Relaxed structures from a DFT study of interstitial Ag at the Cd core of the 30° Shockley partial in CdTe (F-43m)

They can include metastable forms and reference structures, such as a clean host or a free molecule. Learned potentials proposed many of the starting structures, and made any amorphous part.

The defect in the dipole's cell (AgCd288Te288, charge +1), relaxed in r2SCAN:
577
Lattice="24.8616 -22.7179 1.0841 23.4425 22.7179 -1.3517 0 0 18.5481" pbc="T T T"
Cd 33.18 11.876 -0.664
Te 14.418 10.795 -0.639
Te 30.521 10.888 -0.55
Cd 17.108 11.737 -0.551
Te 19.815 7.052 -0.491
Te 27.888 7.089 -0.456
Cd 22.49 7.994 -0.45
Cd 30.541 8.066 -0.529
Te 22.482 10.841 -0.487
Cd 25.159 11.799 -0.488
Te 17.129 14.608 -0.528
Te 25.175 14.638 -0.462
Cd 19.831 15.54 -0.472
Cd 27.855 15.612 -0.504
Cd 27.952 4.26 -0.36
Te 19.88 18.396 -0.375
Te 27.896 18.444 -0.419
Cd 22.587 19.372 -0.366
Te 30.87 -0.505 -0.133
Cd 17.447 0.367 -0.057
Cd 25.512 0.47 -0.139
Cd 33.468 0.531 -0.127
Te 20.355 -4.251 0.126
Cd 23.011 -3.311 0.059
Cd 31.085 -3.339 0.104
Te 36.629 -4.208 0.179
Te 17.766 -8.034 0.345
Cd 15.043 -3.246 0.341
Cd 36.576 -7.147 0.361
Cd 12.419 -7.074 0.615
Te 9.739 -8.031 0.733
Te 12.4 -4.28 0.692
Cd 39.353 -3.345 0.654
Cd 7.138 -3.283 0.85
Te 39.597 -0.484 0.916
Te 47.589 -0.502 0.858
Cd 44.955 0.48 0.931
Te 7.234 -0.451 0.966
Cd 4.602 0.499 1.09
Te 4.871 3.332 1.328
Cd 7.595 4.246 1.338
Cd 39.953 4.389 1.325
Te 7.652 7.102 1.444
Te 39.93 7.186 1.408
Cd 37.231 0.775 1.567
Te 13.117 3.173 1.617
Te 37.25 3.523 1.637
Cd 10.37 7.959 1.557
Cd 34.537 8.14 1.63
Te 34.533 10.945 1.645
Te 15.767 7.022 1.742
Cd 13.056 11.769 1.658
Cd 15.777 4.15 1.786
Te 31.901 7.12 1.786
Cd 18.445 7.961 1.822
Te 18.448 10.825 1.779
Te 26.506 10.864 1.829
Cd 21.132 11.767 1.83
Cd 29.175 11.835 1.773
Te 21.158 14.619 1.85
Te 29.182 14.662 1.807
Te 21.265 3.299 1.935
Cd 31.931 4.304 1.869
Te 23.86 7.077 1.875
Cd 26.527 8.03 1.861
Cd 23.846 15.578 1.861
Te 23.898 18.42 1.945
Cd 26.587 19.401 1.908
Cd 13.588 0.296 1.979
Te 29.31 3.295 1.965
Cd 23.928 4.238 1.968
Te 26.872 -0.491 2.189
Te 34.874 -0.503 2.188
Cd 21.505 0.47 2.172
Cd 29.512 0.473 2.174
Te 18.871 -0.488 2.257
Cd 24.407 -18.44 2.444
Te 24.38 -4.257 2.381
Te 32.49 -4.277 2.428
Cd 27.043 -3.323 2.372
Te 21.716 -19.414 2.517
Te 24.471 -15.606 2.53
Cd 27.159 -14.659 2.503
Te 27.173 -11.816 2.525
Cd 29.857 -10.893 2.543
Te 21.782 -8.027 2.542
Te 29.845 -8.04 2.495
Cd 24.45 -7.09 2.485
Cd 35.155 -3.356 2.522
Cd 19.005 -3.311 2.451
Cd 19.177 -14.61 2.624
Te 35.24 -11.88 2.627
Cd 21.822 -10.853 2.569
Cd 32.527 -7.141 2.56
Te 16.37 -4.286 2.625
Te 19.146 -11.796 2.667
Te 37.953 -8.066 2.667
Cd 16.421 -7.094 2.672
Cd 13.773 -10.846 2.849
Te 13.755 -8.039 2.916
Cd 40.65 -7.164 2.87
Te 40.707 -4.296 2.942
Cd 43.42 -3.354 3.028
Cd 11.124 -3.282 3.039
Cd 8.414 -7.076 3.06
Te 8.439 -4.259 3.149
Te 43.594 -0.512 3.231
Cd 40.993 0.534 3.248
Te 11.188 -0.479 3.337
Cd 8.581 0.53 3.265
Te 3.267 -0.476 3.4
Cd 0.624 0.482 3.455
Te 41.185 3.33 3.628
Te 8.949 3.341 3.664
Cd 38.59 8.127 3.74
Cd 11.719 4.165 3.867
Te 11.701 7.037 3.898
Te 35.903 7.22 3.938
Cd 35.853 4.43 3.971
Te 14.41 10.819 3.976
Cd 33.181 11.878 3.973
Te 17.213 3.276 4.148
Cd 14.397 7.937 4.051
Cd 30.541 8.067 4.107
Te 30.521 10.889 4.086
Cd 17.094 11.752 4.091
Cd 25.16 11.802 4.15
Te 17.129 14.618 4.097
Cd 27.856 15.614 4.133
Te 33.288 3.319 4.19
Cd 19.88 4.215 4.243
Te 19.819 7.065 4.154
Te 27.888 7.089 4.179
Cd 22.495 8.002 4.191
Te 22.482 10.847 4.151
Te 25.176 14.641 4.176
Cd 19.825 15.554 4.169
Te 19.885 18.406 4.249
Te 27.898 18.446 4.215
Te 25.304 3.298 4.297
Cd 27.952 4.259 4.275
Cd 22.585 19.375 4.27
Te 14.903 -0.51 4.489
Te 22.871 -0.482 4.499
Te 30.877 -0.51 4.502
Cd 25.516 0.47 4.495
Cd 33.482 0.518 4.503
Cd 17.522 0.464 4.58
Cd 28.411 -18.445 4.736
Te 28.422 -4.265 4.698
Cd 23.019 -3.311 4.695
Cd 31.094 -3.347 4.739
Te 25.711 -19.404 4.757
Cd 20.434 -18.425 4.844
Te 28.488 -15.601 4.818
Cd 25.83 -10.873 4.843
Te 25.804 -8.034 4.806
Cd 28.478 -7.109 4.807
Te 20.367 -4.261 4.768
Te 36.633 -4.221 4.821
Te 20.472 -15.601 4.934
Cd 31.189 -14.681 4.851
Cd 23.154 -14.645 4.853
Te 23.152 -11.813 4.884
Te 31.209 -11.824 4.863
Cd 33.906 -10.933 4.947
Te 33.912 -8.057 4.878
Cd 20.431 -7.084 4.865
Cd 15.027 -3.286 4.943
Cd 17.803 -10.854 4.995
Te 17.77 -8.041 4.985
Cd 36.588 -7.111 4.964
Te 15.123 -11.784 5.155
Cd 12.42 -7.085 5.252
Cd 39.337 -3.37 5.253
Te 9.738 -8.028 5.372
Te 12.395 -4.282 5.352
Cd 7.142 -3.287 5.479
Te 39.591 -0.498 5.546
Te 47.586 -0.5 5.498
Te 7.25 -0.454 5.59
Cd 44.947 0.475 5.564
Cd 4.615 0.5 5.724
Cd 12.502 0.293 5.836
Te 4.882 3.332 5.964
Cd 7.611 4.242 5.996
Cd 39.954 4.39 5.964
Te 39.93 7.187 6.046
Te 7.659 7.099 6.088
Cd 37.232 0.772 6.199
Te 13.037 3.164 6.185
Cd 10.379 7.946 6.237
Te 37.253 3.521 6.273
Cd 34.536 8.14 6.266
Te 34.534 10.946 6.282
Cd 13.062 11.778 6.278
Cd 15.745 4.065 6.442
Te 15.741 6.966 6.375
Te 31.901 7.119 6.421
Te 18.437 10.809 6.412
Cd 29.176 11.833 6.41
Te 29.18 14.659 6.444
Cd 31.931 4.302 6.498
Te 23.865 7.077 6.512
Cd 18.41 7.941 6.461
Cd 26.531 8.03 6.497
Te 26.507 10.864 6.466
Cd 21.119 11.76 6.466
Te 21.155 14.613 6.485
Cd 23.841 15.576 6.498
Cd 26.59 19.399 6.545
Te 21.274 3.297 6.577
Te 29.31 3.293 6.599
Cd 23.935 4.239 6.606
Te 23.9 18.419 6.579
Te 26.872 -0.491 6.825
Te 34.874 -0.501 6.829
Cd 21.517 0.467 6.805
Cd 29.515 0.47 6.805
Te 18.883 -0.483 6.889
Te 24.38 -4.256 7.021
Cd 27.043 -3.323 7.005
Cd 24.403 -18.441 7.081
Cd 27.158 -14.658 7.137
Te 29.848 -8.039 7.129
Cd 24.45 -7.089 7.122
Te 32.496 -4.268 7.069
Cd 35.179 -3.368 7.093
Cd 18.99 -3.309 7.07
Te 21.714 -19.418 7.153
Te 24.47 -15.607 7.165
Te 27.173 -11.815 7.16
Cd 21.823 -10.852 7.208
Cd 29.857 -10.89 7.175
Te 21.782 -8.027 7.184
Cd 32.528 -7.13 7.179
Cd 19.178 -14.61 7.262
Te 35.247 -11.889 7.27
Te 19.147 -11.796 7.307
Te 37.946 -8.06 7.291
Cd 16.421 -7.078 7.301
Te 16.357 -4.275 7.257
Cd 13.773 -10.842 7.485
Cd 40.643 -7.16 7.49
Te 13.757 -8.036 7.554
Te 40.701 -4.29 7.563
Cd 43.419 -3.363 7.649
Cd 8.409 -7.077 7.7
Cd 11.085 -3.219 7.669
Te 8.426 -4.262 7.788
Te 43.592 -0.517 7.868
Cd 8.649 0.423 7.905
Cd 40.99 0.527 7.866
Te 3.272 -0.477 8.031
Cd 0.629 0.482 8.087
Te 11.237 -0.488 8.165
Te 8.931 3.279 8.312
Te 41.185 3.324 8.263
Cd 38.59 8.131 8.376
Cd 11.704 4.023 8.524
Te 11.71 6.945 8.548
Cd 35.854 4.432 8.603
Te 35.904 7.223 8.574
Te 14.404 10.812 8.603
Cd 33.18 11.876 8.61
Cd 14.378 7.928 8.669
Cd 30.542 8.064 8.743
Te 30.521 10.887 8.723
Cd 17.088 11.749 8.72
Te 17.124 14.618 8.724
Te 17.202 3.223 8.788
Te 33.286 3.33 8.825
Te 19.815 7.054 8.782
Te 27.889 7.088 8.817
Cd 22.49 7.995 8.823
Te 22.481 10.842 8.784
Cd 25.158 11.799 8.785
Te 25.175 14.638 8.811
Cd 19.821 15.552 8.8
Cd 27.855 15.612 8.77
Te 25.306 3.297 8.935
Cd 19.852 4.2 8.871
Cd 27.954 4.258 8.91
Te 19.884 18.405 8.878
Te 27.899 18.444 8.854
Cd 22.585 19.376 8.9
Te 14.863 -0.556 8.955
Te 22.867 -0.481 9.141
Te 30.875 -0.509 9.138
Cd 25.514 0.469 9.132
Cd 33.475 0.531 9.124
Cd 17.447 0.366 9.217
Te 28.414 -4.268 9.334
Cd 23.011 -3.311 9.331
Te 25.712 -19.403 9.392
Cd 28.412 -18.447 9.367
Te 25.805 -8.036 9.443
Cd 28.479 -7.112 9.441
Te 20.356 -4.251 9.4
Te 36.639 -4.22 9.442
Cd 31.081 -3.347 9.363
Cd 20.433 -18.427 9.479
Te 28.485 -15.601 9.453
Cd 31.181 -14.675 9.481
Cd 23.155 -14.647 9.49
Te 23.153 -11.815 9.522
Te 31.207 -11.819 9.497
Cd 25.831 -10.874 9.48
Te 33.91 -8.045 9.507
Cd 20.427 -7.074 9.502
Te 20.472 -15.604 9.571
Cd 33.9 -10.917 9.564
Cd 17.802 -10.847 9.63
Te 17.766 -8.033 9.619
Cd 36.589 -7.112 9.587
Cd 15.043 -3.245 9.616
Te 15.123 -11.781 9.792
Cd 12.418 -7.074 9.889
Cd 39.342 -3.367 9.875
Te 9.739 -8.031 10.007
Te 12.4 -4.28 9.966
Cd 7.14 -3.282 10.124
Te 47.589 -0.499 10.132
Te 7.235 -0.45 10.239
Te 39.596 -0.498 10.18
Cd 44.95 0.476 10.191
Cd 4.602 0.499 10.363
Te 4.872 3.332 10.602
Cd 7.595 4.246 10.611
Cd 39.953 4.392 10.594
Te 7.653 7.103 10.716
Te 39.93 7.188 10.681
Cd 37.241 0.774 10.826
Cd 10.371 7.96 10.827
Te 13.117 3.174 10.89
Te 37.252 3.523 10.908
Cd 34.537 8.14 10.903
Te 34.533 10.946 10.919
Cd 13.055 11.772 10.899
Te 15.768 7.023 10.999
Te 18.447 10.828 11.043
Cd 29.176 11.834 11.046
Cd 15.778 4.151 11.056
Cd 31.93 4.304 11.137
Te 23.861 7.077 11.148
Te 31.901 7.121 11.059
Cd 18.445 7.964 11.093
Cd 26.528 8.029 11.133
Te 26.507 10.864 11.102
Cd 21.132 11.767 11.099
Te 21.157 14.619 11.118
Te 29.182 14.662 11.081
Cd 23.845 15.578 11.133
Te 21.266 3.298 11.208
Te 29.31 3.296 11.237
Cd 23.929 4.237 11.241
Te 23.9 18.42 11.211
Cd 26.59 19.401 11.18
Cd 13.589 0.297 11.254
Cd 21.506 0.47 11.445
Cd 29.512 0.474 11.437
Te 18.872 -0.488 11.531
Te 26.872 -0.491 11.461
Te 34.866 -0.468 11.469
Cd 27.041 -3.323 11.642
Cd 35.094 -3.323 11.597
Cd 24.405 -18.442 11.717
Te 24.379 -4.257 11.655
Te 32.46 -4.28 11.711
Cd 19.006 -3.311 11.725
Te 21.716 -19.417 11.788
Te 24.471 -15.607 11.803
Cd 27.159 -14.66 11.775
Te 27.172 -11.817 11.799
Cd 21.822 -10.852 11.843
Cd 29.857 -10.894 11.812
Te 21.782 -8.027 11.816
Te 29.843 -8.042 11.768
Cd 24.45 -7.09 11.757
Cd 32.527 -7.148 11.811
Cd 19.177 -14.609 11.896
Te 35.24 -11.878 11.89
Te 19.146 -11.795 11.941
Te 37.95 -8.059 11.922
Cd 16.421 -7.093 11.946
Te 16.37 -4.286 11.899
Cd 13.773 -10.845 12.123
Cd 40.649 -7.164 12.118
Te 13.755 -8.038 12.19
Te 40.708 -4.291 12.19
Cd 8.414 -7.076 12.334
Cd 43.426 -3.352 12.271
Cd 11.124 -3.282 12.313
Te 8.439 -4.259 12.424
Te 43.597 -0.511 12.503
Cd 8.582 0.529 12.539
Cd 40.999 0.538 12.489
Te 11.189 -0.479 12.611
Te 3.267 -0.476 12.674
Cd 0.624 0.483 12.726
Te 8.949 3.341 12.938
Te 41.186 3.331 12.897
Cd 38.591 8.128 13.013
Cd 11.719 4.164 13.14
Cd 35.855 4.432 13.24
Te 11.701 7.038 13.171
Te 35.904 7.222 13.211
Te 14.427 10.808 13.215
Cd 33.181 11.878 13.247
Cd 14.404 7.917 13.312
Te 17.212 3.277 13.419
Te 19.819 7.065 13.425
Cd 30.542 8.067 13.38
Te 22.483 10.846 13.421
Te 30.522 10.889 13.36
Cd 17.113 11.75 13.364
Cd 25.161 11.801 13.422
Te 17.125 14.62 13.357
Te 25.176 14.64 13.448
Cd 19.831 15.538 13.442
Cd 27.857 15.614 13.406
Te 33.285 3.333 13.466
Cd 19.88 4.214 13.516
Cd 27.952 4.26 13.548
Te 27.888 7.089 13.453
Cd 22.495 8 13.463
Te 19.89 18.396 13.496
Te 27.897 18.446 13.49
Cd 22.596 19.374 13.536
Te 25.304 3.298 13.571
Te 14.904 -0.509 13.764
Te 22.871 -0.482 13.773
Te 30.866 -0.502 13.777
Cd 25.516 0.471 13.768
Cd 33.464 0.535 13.782
Cd 17.523 0.465 13.853
Te 25.711 -19.403 14.031
Cd 28.411 -18.446 14.009
Te 20.368 -4.261 14.042
Te 28.412 -4.265 13.974
Cd 23.02 -3.311 13.97
Cd 31.076 -3.333 14.02
Cd 20.435 -18.423 14.112
Te 28.487 -15.601 14.092
Cd 31.188 -14.683 14.121
Cd 23.155 -14.645 14.126
Te 31.207 -11.824 14.136
Cd 25.83 -10.873 14.116
Te 25.803 -8.034 14.08
Cd 20.432 -7.083 14.139
Cd 28.476 -7.108 14.078
Te 36.603 -4.179 14.061
Te 20.472 -15.6 14.207
Te 23.152 -11.813 14.158
Cd 33.904 -10.936 14.199
Te 33.895 -8.056 14.154
Cd 36.561 -7.137 14.189
Cd 15.027 -3.285 14.217
Cd 17.804 -10.854 14.268
Te 17.771 -8.041 14.259
Te 15.124 -11.783 14.429
Cd 12.421 -7.084 14.526
Cd 39.373 -3.305 14.467
Te 9.738 -8.028 14.646
Te 12.396 -4.281 14.627
Cd 7.141 -3.287 14.753
Te 39.597 -0.472 14.814
Te 47.587 -0.501 14.771
Cd 44.954 0.485 14.826
Te 7.251 -0.454 14.865
Cd 4.615 0.498 14.998
Cd 12.502 0.292 15.11
Te 4.879 3.33 15.239
Cd 39.956 4.392 15.234
Cd 7.609 4.234 15.27
Te 39.931 7.188 15.319
Te 7.649 7.092 15.362
Cd 37.228 0.781 15.47
Te 13.036 3.164 15.459
Te 37.253 3.528 15.547
Cd 10.369 7.925 15.511
Cd 34.537 8.141 15.54
Te 15.74 6.964 15.649
Te 34.534 10.946 15.556
Cd 13.066 11.546 15.551
Cd 15.746 4.06 15.716
Te 31.901 7.122 15.697
Cd 18.412 7.932 15.734
Te 18.443 10.803 15.684
Te 26.507 10.864 15.74
Cd 21.128 11.754 15.74
Cd 29.176 11.833 15.684
Te 29.179 14.659 15.718
Cd 31.929 4.306 15.778
Te 23.864 7.077 15.786
Cd 26.531 8.03 15.771
Te 21.158 14.609 15.759
Cd 23.847 15.576 15.771
Cd 26.588 19.398 15.819
Te 21.274 3.298 15.85
Te 29.308 3.298 15.875
Cd 23.935 4.239 15.88
Te 23.895 18.419 15.854
Te 26.868 -0.49 16.101
Te 34.865 -0.476 16.108
Cd 21.517 0.467 16.079
Cd 29.507 0.477 16.083
Te 18.883 -0.481 16.163
Ag 38.059 -5.33 16.304
Te 24.379 -4.256 16.297
Te 32.48 -4.269 16.345
Cd 18.991 -3.308 16.345
Cd 27.041 -3.322 16.285
Te 21.714 -19.411 16.425
Cd 24.405 -18.439 16.354
Te 24.47 -15.605 16.439
Cd 27.158 -14.658 16.411
Te 27.173 -11.815 16.435
Cd 29.856 -10.892 16.45
Te 29.841 -8.039 16.405
Cd 24.45 -7.089 16.397
Cd 35.135 -3.327 16.357
Cd 19.179 -14.609 16.535
Te 35.213 -11.901 16.547
Cd 21.823 -10.852 16.482
Te 21.782 -8.027 16.459
Cd 32.516 -7.131 16.459
Te 16.357 -4.275 16.531
Te 19.147 -11.796 16.581
Te 37.933 -8.15 16.577
Cd 16.421 -7.079 16.575
Cd 13.774 -10.842 16.759
Te 13.758 -8.036 16.829
Cd 40.683 -7.213 16.777
Te 40.723 -4.279 16.853
Cd 43.55 -3.326 16.913
Cd 11.085 -3.218 16.944
Cd 8.409 -7.076 16.975
Te 8.425 -4.262 17.063
Te 43.594 -0.497 17.14
Cd 8.649 0.421 17.18
Cd 40.984 0.534 17.153
Te 3.271 -0.478 17.306
Te 11.237 -0.488 17.44
Cd 0.628 0.482 17.362
Te 41.186 3.328 17.537
Te 8.931 3.278 17.587
Cd 38.591 8.129 17.651
Cd 11.703 4.019 17.799
Te 11.709 6.942 17.824
Te 35.904 7.223 17.849
Cd 35.853 4.433 17.88
Cd 14.384 7.904 17.956
Te 17.201 3.225 18.064
Te 33.285 3.329 18.104
Cd 19.852 4.198 18.146
Te 14.863 -0.557 18.228
Te 25.305 3.297 18.211
Te 22.867 -0.481 18.416
Cd 28.411 -18.447 18.642
Te 28.419 -4.265 18.612
Te 25.71 -19.403 18.667
Te 28.483 -15.601 18.728
Te 25.805 -8.035 18.717
Cd 28.478 -7.109 18.721
Cd 20.436 -18.425 18.754
Te 20.472 -15.602 18.845
Cd 31.179 -14.677 18.759
Cd 23.156 -14.646 18.765
Te 23.154 -11.814 18.796
Te 31.205 -11.82 18.773
Cd 25.832 -10.874 18.755
Te 33.897 -8.045 18.785
Cd 20.427 -7.074 18.777
Cd 33.896 -10.917 18.865
Cd 17.803 -10.847 18.905
Te 15.123 -11.782 19.066
